compound & space group & functional & remark & energy relative to the R-3 order [meV/atom] \\
\hline
TiMgCl$_{6}$ & P3 & LDA & doubtful: it includes the strain energy of another functional's geometry & 37.20 \\